Computed values

With DFT (r2SCAN), we obtain for the neutral tungsten vacancy (Vac(W)) in WV₂Si₆ in #21 (36 atoms per supercell, pure elements as reference) a defect formation energy of 2.96 eV. Calculations on a neutral lanthanum antisite on the yttrium site (LaY) in YLaBC₂ in #107 (25 atoms per supercell, pure elements as reference) with PET-OMAD-S (machine-learned potential) yield a defect formation energy of 0.39 eV. Calculations on the neutral boron interstitial (Bᵢ) in CrTa₃ in #123 (32-atom cell, Cr-rich growth conditions) with hybrid DFT (HSE06) (remark: doubtful: it includes the strain energy of another functional's geometry) yield a defect formation energy of -0.63 eV. With SCAN, we obtain for a neutral arsenic antisite on the antimony site (AsSb) (site 1 of 4) in ordered AlAs₀.₃₇₅Sb₀.₆₂₅ in #6 (64 atoms per supercell, pure elements as reference) (remark: doubtful: it includes the strain energy of another functional's geometry) a defect formation energy of -0.74 eV.